Q: What does r2SCAN+U+rVV10 give for V2SBr4 (C2/c)?
A: The volume per atom is 29.0 Å³/atom.